Calculated properties

When Cs2Cu3NiF10 (P-1) is calculated with r2SCAN+U, the shear modulus G is 17 GPa and the Young's modulus is 46 GPa.
When ScHfTaO6 (P321) is calculated with r²SCAN, the shear modulus G is 101 GPa and the Young's modulus is 262 GPa.